DFT results

amorphous In-Ga-Zn oxide (In:Ga:Zn = 3:1:1), Zn atom (bonded to 4 O at 2.00 to 2.08 Å), defect-free, quenched sample 7 by r2SCAN with semicore states (remark: such values missed their lab check; a learned potential made the glass) -> ⁶⁷Zn NMR quadrupolar coupling parameter C_Q 21.5 MHz
N replacing O near the interface of an amorphous HfO2 layer on amorphous InGaZn4O7, 2.9 Å into the amorphous InGaZn4O7 from interface 2, at a site bonded to 1 Ga + 3 Zn, Fermi level at the VBM of amorphous InGaZn4O7, against N2 molecules and O2 molecules by HISS (remark: one site in one model; includes a wider rearrangement of the stack; not converged with the cell's size; its depth differs with its charge; not checked against measurements) -> E_form(q = +5) -7.39 eV, E_form(q = +4) -6.06 eV, E_form(q = +3) -3.52 eV, E_form(q = +2) -0.41 eV, E_form(q = +1) 2.29 eV